Br6 K1 Sr1 Tb1 (P-31c, trigonal) | r2SCAN+rVV10 | electron effective mass in the ab plane: 2.5 m₀ | electron effective mass along c: 15 m₀